At the MACE-MPA-0 (machine-learned potential) level, NbTe (P$\bar{6}$m2, #187) shows a ΔH$_{f}$ of -0.19 eV/atom.
At the PBEsol level, Ga$_{3}$PAsSb (Imm2, #44) shows a ΔH$_{f}$ of -0.23 eV/atom.